First-principles data

NV⁻ in 3C-SiC with back Sn+Sn+Sn at (−0.2, −0.9, −2)% strain was studied in VASP (PBE), where its zero-field splitting D equals 1580 MHz, its isotropic ¹³C hyperfine coupling constant A_iso at C1 equals 66.3 MHz and its anisotropic hyperfine constant b of ¹³C at C1 equals 20.7 MHz.